Computed values

| formula | system | method | remark | excess energy relative to 0.5 rock-salt SrO and 0.5 rock-salt BaO [meV per formula unit] |
|---|---|---|---|---|
| periodic (111) heterostructure of alternating B1-phase SrO and BaO layers | alternating layers 2 and 2 cation planes thick, mechanically free | PBEsol | not checked against measurements | 41.0 |